hydrogen-passivated Si0.5Ge0.5(100)-2×1 surface (one H on each dimer atom), F atom (in F5W; bonded to W; one of 5 alike) of the adsorbed product of the step Si-H* + WF6 → Si-WF5* + HF, coverage 0.82 × 10¹⁴ cm⁻²
functional: r²SCAN+rVV10
remark: one random arrangement of the alloy; the product may have lower forms
bond length F-W: 1.86 Å
height above the adsorbate-free surface's top heavy atom: 2.1 Å